Simulation summary

Task: estimate the HSE06 hybrid DFT result for Ag2SnV3S6 (space group P-62m).
Answer: computed band gap 0.00 eV

Q: What does HSE06 hybrid DFT give for Bi7Fe3Ti3O21 (space group Cm)?
A: The computed least direct gap is 3.35 eV and the computed band gap with spin-orbit coupling is 3.15 eV.

Task: estimate the r2SCAN+rVV10 result for C14H16CdN2O6 (space group P21/c).
Answer: energy above hull 144 meV/atom, cohesive energy 4.86 eV/atom and density 1.92 g/cm³

Q: What does r2SCAN meta-GGA give for Ba2PdAg (space group P4/mmm)?
A: The colour CIELAB (L*) is 75, the colour CIELAB (a*) is 0.00, the colour CIELAB (b*) is -2 and the colour CIELAB (C*) is 2.